| compound | system | method | remark | result |
|---|---|---|---|---|
| amorphous InGaZnO4 | Zn atom (bonded to 4 O at 1.92 to 2.12 Å), defect-free, quenched sample 4 | HSE06 on r²SCAN geometries | such values missed their lab check; a learned potential made the glass | QCC C_Q for Zn-67 27.8 MHz |
| amorphous In-Ga-Zn oxide (In:Ga:Zn = 4:2:3) | Zn atom (bonded to 4 O; to 5 O without the defect; 3.86 Å from the defect) at interstitial H (charge +1; as a hydroxyl; nearest metals Zn at 2.3 Å, Zn at 2.4 Å, Zn at 2.4 Å, In at 2.5 Å and Ga at 3.0 Å) | HSE06 on r²SCAN geometries | such values missed their lab check; a learned potential made the glass; the sign means little, as η is near 1 | QCC C_Q for Zn-67 -15.7 MHz |
| amorphous mixed oxide of indium, gallium and zinc in the atomic proportions 1:1:2 | Zn atom (bonded to 4 O at 1.89 to 2.10 Å), sample 6, generated by quenching, no defect introduced | LAK on r²SCAN geometries | such values missed their lab check; a learned potential made the glass | QCC C_Q for Zn-67 26.4 MHz |
| amorphous mixed oxide of indium, gallium and zinc in the atomic proportions 3:1:2 | Zn atom (bonded to 4 O; 3.75 Å from the defect) at an O vacancy (charge 0; the missing O was bonded to 3 In; nearest metals In at 1.3 Å, In at 1.9 Å, In at 2.6 Å, In at 3.6 Å and Zn at 3.8 Å) | HSE06 on r²SCAN geometries | such values missed their lab check; a learned potential made the glass | QCC C_Q for Zn-67 -29.1 MHz |
| amorphous mixed oxide of indium, gallium and zinc in the atomic proportions 1:1:4 | Zn atom (bonded to 5 O; 3.71 Å from the defect) at an O vacancy holding one H (charge -1; as H on metal; the missing O was bonded to 2 Ga and 1 Zn; nearest metals Ga at 1.8 Å, Zn at 1.9 Å, Ga at 2.7 Å, Ga at 3.1 Å and Ga at 3.4 Å) | HSE06 on r²SCAN geometries | such values missed their lab check; a learned potential made the glass; it may ionize in a larger cell; metals trap two of the electrons, and in HSE06 such forms are almost never as stable as charge +1; the sign means little, as η is near 1 | QCC C_Q for Zn-67 -29.1 MHz |
| amorphous mixed oxide of indium, gallium and zinc in the atomic proportions 2:1:1 | Zn atom (bonded to 3 O and 1 H; to 4 O without the defect; 1.81 Å from the defect) at an O vacancy holding one H (charge +1; as H on metal; the missing O was bonded to 2 In and 2 Zn; nearest metals Zn at 1.8 Å, Zn at 2.0 Å, In at 2.3 Å, In at 2.6 Å and Ga at 3.4 Å) | HSE06 on r²SCAN geometries | such values missed their lab check; a learned potential made the glass | QCC C_Q for Zn-67 -15.6 MHz |
| amorphous oxide of In and Zn in the atomic ratio 1:3 | Zn atom (bonded to 4 O at 1.96 to 2.03 Å) (the higher in coupling of 2 such), sample 4, generated by quenching, no defect introduced | HSE06 on r²SCAN geometries | such values missed their lab check; a learned potential made the glass | QCC C_Q for Zn-67 21.5 MHz |
| amorphous oxide of Ga and Zn in the atomic ratio 1:5 | Zn atom (bonded to 4 O at 1.92 to 2.02 Å), sample 2, generated by quenching, no defect introduced | r2SCAN | such values missed their lab check; a learned potential made the glass | QCC C_Q for Zn-67 14.7 MHz; asymmetry parameter η of the electric field gradient tensor 0.53 |
| amorphous mixed oxide of indium, gallium and zinc in the atomic proportions 1:3:6 | Zn atom (bonded to 4 O; 3.44 Å from the defect) at an O vacancy (charge +2; the missing O was bonded to 1 Ga and 3 Zn; nearest metals Zn at 1.9 Å, Zn at 2.4 Å, Ga at 2.8 Å, Zn at 3.0 Å and Zn at 3.1 Å) | HSE06 on r²SCAN geometries | such values missed their lab check; a learned potential made the glass | QCC C_Q for Zn-67 17.9 MHz |
| amorphous mixed oxide of indium, gallium and zinc in the atomic proportions 1:3:2 | Zn atom (bonded to 4 O at 1.92 to 2.16 Å), sample 5, generated by quenching, no defect introduced | LAK on r²SCAN geometries | such values missed their lab check; a learned potential made the glass | QCC C_Q for Zn-67 24.6 MHz |